DFT results

| compound | symmetry | functional | result |
|---|---|---|---|
| CrRu₃ | Pmm2, #25 | r²SCAN | nearest neighbours (Cr–Ru) 2.62 Å; nearest neighbours (Ru–Ru) 2.62 Å |
| Nb2WCr | P4/mmm | r²SCAN | nearest neighbours (Nb–Cr) 2.72 Å; nearest neighbours (Nb–W) 2.77 Å |